Computed values

## zinc-blende aluminum arsenide (No. 216), Ti-on-Al substitution, spin state with total moment 0 μB for defect charge +1 and 1 μB for defect charge 0
HISS results
remark: such values missed their lab check
relaxation energy (charge +1, from the geometry of charge 0): 0.21 eV
Huang Rhys factor (charge +1, from the geometry of charge 0): 7.6
effective phonon energy (charge +1, along the +1/0 configuration coordinate): 26 meV
relaxation energy (charge 0, from the geometry of charge +1): 0.22 eV
Huang Rhys factor (charge 0, from the geometry of charge +1): 7.7
effective phonon energy (charge 0, along the +1/0 configuration coordinate): 27 meV

## amorphous In-Zn oxide (In:Zn = 1:2), O atom (neighbours Zn at 1.84 Å (which has 3 O), Zn at 1.89 Å (4 O), In at 2.02 Å (5 O); 3.56 Å from the defect) at an O vacancy (charge 0; the missing O was bonded to 1 In and 3 Zn; nearest metals Zn at 1.7 Å, In at 2.4 Å, Zn at 2.4 Å, Zn at 2.7 Å and Zn at 3.0 Å), 1 eV broadening, energy scale calibrated to ZnO's measured peak
r²SCAN with half a core hole results
remark: not checked against measurements; a learned potential made the glass
peak cross-section of the O K-edge absorption (1st of 2 peaks): 0.67 Mb
peak cross-section of the O K-edge absorption (2nd of 2 peaks): 1.24 Mb

## (000-1) face of 4H-SiC with one H on each top C atom, after adsorbing 4.1 HF units per nm², removal of one surface atom as SiF3(g), 0.98 nm² supercell
r²SCAN+rVV10 results
remark: not checked against measurements; a rebuilt layer, which a real surface needn't reach; an upper bound; on the hexagonally stacked one of this polytype's two terraces
removal energy (at the easiest site found, with any ligands taken from the surface): 4.09 eV

## bare Rh(111), surface Rh atom (bonded to H and 9 Rh, and to Si of the adsorbate; 0.1 Å above the adsorbate-free surface's top heavy atom) beside reacted SiHCl3 (split into Cl2Si (on Rh), H (on Rh) and Cl (on Rh)), coverage 1.01 per nm²
r²SCAN ΔSCF on r²SCAN+rVV10 geometries results
remark: its lab check passed, but had no case like this; other products may be lower
core-level Rh 3d5/2 binding energy (from the Fermi level, calibrated to one measured line): 307.13 eV
core-level Rh 3d5/2 binding-energy shift (relative to the substrate's own line): -0.09 eV
initial-state part of the Rh 3d5/2 shift (relative to the substrate's own line): -0.40 eV
final-state (screening) part of the Rh 3d5/2 shift (relative to the substrate's own line): 0.31 eV

## Ag/Cu(110) (single adatom, 1.5% biaxial compression)
PBEsol results
remark: not checked against measurements
hopping diffusion barrier in the easiest direction: 0.303 eV
hopping diffusion barrier in the second easiest direction: 1.025 eV
barrier for exchange with a surface atom: 0.390 eV

## cation-codoped polar orthorhombic HfO₂ containing Ba (3.12% of cation sites) and Ta (6.25% of cation sites), σ = 0, single SQS configuration, Hf₂₉Ta₂BaO₆₄
r²SCAN+rVV10 results
density: 10.385 g/cm³
effective polar phonon frequency: 298 cm-1

## complex of added chlorine and a trivalent silicon center (back-bonded to three C) near the interface in Al₂O₃-covered 4H-SiC(0001), 0.9 Å into the 4H-SiC from its (0001) silicon-face interface with Al₂O₃ (interface 1)
HISS results
remark: one site in one model; the site was built around H, so may be tight; a lower structure may be missing; not checked against measurements
passivation reaction energy (negative if exothermic) exchanging atoms with Cl2 molecules (Fermi level at mid-gap of 4H-SiC): -1.45 eV
passivation reaction energy (negative if exothermic) from HCl, releasing 1/2 H2 (Fermi level at mid-gap of 4H-SiC): -0.43 eV

## SiH(CH₃)₃(a) → Si(CH₃)₃(a) + H(a) on the Ru(0001) surface with a preadsorbed fluorine density of 11.8 atoms/nm², supercell area of 1.02 nm²
harmonic transition-state theory on optB88-vdW//rev-vdW-DF2 results
remark: the same calculation in rev-vdW-DF2 missed its lab check on clean surfaces' barriers; the barrier may be too high, as the path starts above the reactants' lowest state; may be too fast, as any rise to the separated fragments isn't counted
log10 of the forward rate constant in s⁻¹ (200 °C): 0.8
log10 of the forward rate constant in s⁻¹ (300 °C): 2.9
log10 of the forward rate constant in s⁻¹ (400 °C): 4.4